Computed values

With rev-vdW-DF2//r2SCAN+rVV10, we obtain for the reaction [C6H5S]* + Ru(EtCp)2 → EtCp* + [C6H5S]Ru(EtCp) (Ru(EtCp)2 = bis(ethylcyclopentadienyl)ruthenium) at a full inhibitor layer of benzenethiol (bound by PhSH → C6H5S* + ½ H2; 5.4 per nm²), less one molecule per cell, on clean Cu(111) (supercell area of 1.48 nm²) (remark: not checked against measurements; a higher saddle may lie on the way; an inhibitor lifts off the surface, over an unknown barrier; from a constrained structure, not a true saddle) a transition-state energy relative to the separated reactants of 2.89 eV and a ΔE‡ (from the adsorbed state) of 3.41 eV. With r2SCAN+rVV10, we obtain for H2O2 adsorbed on bare NiAl(110) (coverage 1.08 per nm², intact) (remark: this method missed its lab check; at best metastable, as a reacted form is lower in r2SCAN+rVV10) an electronic adsorption energy ΔE$_{ads}$, exothermic negative of -0.76 eV. With DD-r2SCAN, we obtain for B on In's site next to interstitial H in zinc-blende InP [F-43m] (in its lowest form at each charge) a P$_{min}$ (q = -1, E$_F$ at VBM), lowest principal value of the elastic dipole tensor P$_{ij}$ (P > 0 for expansion) of -14.5 eV, an intermediate principal value of the elastic dipole tensor (positive = expansive) for charge state -1, Fermi level at the VBM of -14.5 eV and a P$_{max}$(q = -1, E$_F$ = E$_{VBM}$), largest eigenvalue of the elastic dipole tensor (positive = expansion) of -4.0 eV. With HSE06 hybrid DFT, we obtain for the $\mathrm{Pt_{Y}}$ defect in cubic yttrium sesquioxide (24d Wyckoff site, 6-fold oxygen coordination, average distance 2.28 Å, chemical potentials equal to those of the pure elements) (remark: a hybrid suits this metal reservoir poorly; not checked against measurements) a ΔE$_f$(q = -1) with the Fermi energy at the VBM of 12.36 eV and a ΔE$_f$(q = -3) with the Fermi energy at the VBM of 20.12 eV. With ωB97M-V//ωB97X-D3(BJ), we obtain for the gas-phase oxidative addition of SiH$_2$Cl$_2$ to Co(CO)$_2$(NO) to form CoH(SiHCl$_2$)(CO)$_2$(NO) (remark: this method missed its lab check on activation energies; the saddle lies below the product; spin-contaminated; part of the path wasn't followed, so the barrier may be higher) an enthalpy of the singlet transition state relative to the separated reactants at 298 K of -50.0 kJ/mol. Calculations on TiO$_2$:La (rutile, 4 La_Ti + 2 V_O in 8 f.u.) (lowest arrangement found, stress-free, space group Cc, the ideal rutile cell's axes a ≤ b, single domain at 0 K and fixed strain) with r2SCAN+rVV10 with PBEsol's Born charges and ε∞ (remark: this method missed its lab check; the rutile cell is probably only metastable; the rutile cell is partly reconstructed; undoped rutile TiO2 comes out much too soft) yield a smallest eigenvalue of the static dielectric tensor of 19.1, a second-largest eigenvalue of the total (electronic + ionic) dielectric tensor of 19.4 and a largest eigenvalue of the static dielectric tensor of 31.3. Calculations on the gas-phase reaction Ta(NtBu)(OiPr)3 → Ta(NtBu)H(OiPr)2 + Me2CO with PBE0-D3(BJ) yield a modulus of the imaginary harmonic frequency of the transition structure of 198 cm-1, a C···H separation in the TS structure for the bond undergoing scission of 1.875 Å, a Ta···O separation in the TS structure for the bond undergoing scission of 2.275 Å and a d(Ta-H) of the forming bond in the transition state of 1.835 Å. Calculations on MoOCl$_4$ on Ir(111) precovered with 0.25 ML O in fcc sites, (2×2) cell (molecular adsorption, coverage 0.98 nm⁻²) with r2SCAN+rVV10 (remark: at best metastable, as a reacted form is lower in r2SCAN+rVV10) yield a min. d(Cl–Ir), adsorbate Cl to surface Ir of 2.41 Å, a min. d(O–Ir), adsorbate O to surface Ir of 2.13 Å, a min. d(Mo–O), adsorbate Mo to surface O of 2.05 Å, a largest Mo-Cl bond length change, adsorbed minus free molecule of 0.350 Å and a largest Mo-O bond length change, adsorbed minus free molecule of 0.097 Å. With DFT (PBEsol), we obtain for the band of the bend of OH bonded to two Hf (the highest in wavenumber of 4 such; one mode per cell) at the reacting site before the step (O)2HfCl2* + H2O → (O)2HfCl(OH)* + HCl (earlier: HfCl4 binds at O-H and loses Cl as HCl, then the grafted group loses Cl as HCl to another O-H) on hydroxylated (-111)-oriented monoclinic HfO$_2$ surface with 2.3 × 10¹⁴ terminal and 2.3 × 10¹⁴ bridging OH per cm² (simulation cell of 1.3 nm²) (remark: not checked against measurements) an I$_{IR}$ per cell (E ⊥ surface) of 0.6 km/mol. With RPBE//rev-vdW-DF2, we obtain for adsorbed AlH$_2$(N(CH$_3$)$_2$) on RhAl(110) with Al/Rh termination (remark: the same calculation in rev-vdW-DF2 missed its lab check on binding energies) a harmonic ΔG$_{ads}$ at 200 °C, 10 Pa of -1.33 eV, a harmonic ΔG$_{ads}$ at 300 °C, 10 Pa of -1.09 eV and a harmonic ΔG$_{ads}$ at 400 °C, 10 Pa of -0.86 eV. With LAK on r2SCAN geometries, we obtain for an O atom (bonded to 2 In and 2 Ga; 3.82 Å from the defect) at interstitial H (charge +1; as a hydroxyl; nearest metals Zn at 2.2 Å, Zn at 2.4 Å, In at 2.5 Å, Ga at 2.7 Å and Ga at 2.8 Å) in amorphous InGaZnO4 (remark: such values missed their lab check; a learned potential made the glass) a NQCC C_Q for ¹⁷O of 1.57 MHz. With r2SCAN meta-GGA, we obtain for Ta,N-codoped polar orthorhombic HfO$_2$ (Pca2₁) with Ta on 6.25% of cation sites and N on 3.12% of anion sites (zero stress, one Hf$_{30}$Ta$_2$O$_{62}$N$_2$ SQS supercell, coherent switching path through the t-phase) (remark: not checked against measurements; the tetragonal structure is distorted) a ΔE$_{sw}$ (switching barrier) of 78.8 meV per formula unit, an energy of the switched state referenced to the as-built state, dopants staying on the same sites of -0.7 meV per formula unit and a ferroelectric polarization P$_s$ along c, half of the total reversal 2P_s of 51.7 μC cm⁻². Calculations on a C atom (in C6H21HfN3O4Ta; bonded to 3 H and N; one of 6 alike) of the adsorbed product of the step Ta-O-H* + Hf(NMe2)4 → Ta-O-Hf(NMe2)3* + HNMe2 (earlier: TaCl5 binds at O-H and loses Cl as HCl, then H2O replaces the grafted group's Cl with OH, releasing HCl (four times)) on α-cristobalite SiO$_2$(101) slab with single (Q3) silanols at a coverage of 4.9 nm⁻² (at a coverage of 0.61/nm²) with HSE06 ΔSCF on r2SCAN+rVV10 geometries (remark: its lab check passed, but had no case like this; the product may have lower forms) yield an E$_B$(C 1s) (adsorbate-free surface E$_{vac}$ = 0, calibrated to one experimental line) of 290.63 eV. With DD-RSH-CAM, we obtain for the $\mathrm{La_{Hf}}$ defect in ordered Hf$_{0.5}$Zr$_{0.5}$O$_2$ [Cmmm, no. 65] (remark: a lower state may be missing; a further charge may be stable; this method missed its lab check) a lowest stable charge state q of -1 e. Calculations on C_O point defect in suspended monolayer SnO with r2SCAN+rVV10 (remark: a further charge may be stable) yield a stable charge state at midgap Fermi level of -1 e. Calculations on the reaction Ru(C6H6)(chd)* → Ru(cyclo[CCHCHCHCHCH])(chd)* + H* on Ru(0001) precovered with 7.5 H per nm² (1.59 nm² cell, chd: 1,3-cyclohexadiene) with r2SCAN+rVV10//rev-vdW-DF2 (remark: the same calculation in rev-vdW-DF2 missed its lab check on clean surfaces' barriers; any barrier to entering the layer is left out) yield a transition-state energy relative to the gas-phase reactant of -1.09 eV.